PBE gives tetragonal BiCuSeO [No. 129] a volume of 18 Å³ per atom. PBEsol predicts that monoclinic AlIn2Ga9N12 [No. 8] has a volume of 12 Å³ per atom. PBEsol predicts that InAlS3 [Cc] has a volume of 24 Å³ per atom. MACE-MPA-0 (machine-learned potential) gives monoclinic Mg3ZnSn2O8 [No. 6] a volume of 12 Å³ per atom.